DFT results

Formula; Symmetry; System; Theory; Remark; Result
ordered Hf₀.₅Zr₀.₅O₂; P-1, #2; Si_Hf, atomically ordered alloy, growth limit most favourable to defect formation, silicon and hafnium chemical potentials of -7.11 and -9.21 eV, respectively, measured from the elements; r2SCAN with HSE06 band edges; not checked against measurements; defect formation energy with EF halfway between the VBM and CBM 2.69 eV
bixbyite In₂O₃; -; Si_O, chemical potentials referenced to the elemental phases; rev-vdW-DF2 with HSE06 band edges; "an unsure finite-size correction; not checked against measurements"; "defect formation energy with EF halfway between the VBM and CBM -1.16 eV; most stable charge state with the Fermi level at midgap 6 e"